Simulation summary

[DFT-r2SCAN] Co1 Cr2 P3 (space group Pnma): density = 5.65 g/cm³, energy above competing phases = 51 meV/atom, cohesive energy = 4.15 eV/atom, states at Fermi level = 0.46 per eV per atom
[r2SCAN+rVV10] Ga1 La1 Te3 (space group P-1): density = 5.62 g/cm³, energy above competing phases = 167 meV/atom, cohesive energy = 3.94 eV/atom; vs experiment: Ga1 La1 Te3 (hexagonal): density = 6.41 g/cm³ (X-ray density)
[DFT-r2SCAN] Al2 Mg1 O6 Ti1 (space group R3): volume = 9.3 Å³/atom
[r2SCAN+U] Fe11 O16 (space group C2221): net moment = 0.52 μB/atom